DFT results

crystal	functional	remark	result
atomic chlorine adsorbed on a freestanding monolayer of gray arsenic	HSE06	such sites, shapes and spins missed their lab check	height of the Cl atom above the sheet's outer atomic plane (charge 0) 2.09 Å; Bader charge of the Cl atom (charge 0) -0.51 e; net spin moment (charge -1) 0.0 μB; distance from the Cl atom to its nearest neighbour, As (charge -1) 2.87 Å; height of the Cl atom above the sheet's outer atomic plane (charge -1) 2.06 Å; Bader charge of the Cl atom (charge -1) -0.68 e
an adatom of Cl on free-standing monolayer PdS2 (pentagonal)	HSE06	such sites, shapes and spins missed their lab check	height of the Cl atom above the sheet's outer atomic plane (charge 0) 1.89 Å; Bader charge of the Cl atom (charge 0) -0.45 e; net spin moment (charge -1) 0.0 μB; distance from the Cl atom to its nearest neighbour, Pd (charge -1) 2.85 Å; height of the Cl atom above the sheet's outer atomic plane (charge -1) 2.17 Å; Bader charge of the Cl atom (charge -1) -0.72 e
Cl adsorbed on free-standing single-layer MoSi2N4	HSE06	such sites, shapes and spins missed their lab check	height of the Cl atom above the sheet's outer atomic plane (charge 0) 2.59 Å; Bader charge of the Cl atom (charge 0) -0.78 e; net spin moment (charge -1) 0.0 μB; distance from the Cl atom to its nearest neighbour, Si (charge -1) 2.08 Å; height of the Cl atom above the sheet's outer atomic plane (charge -1) 2.55 Å; Bader charge of the Cl atom (charge -1) -0.80 e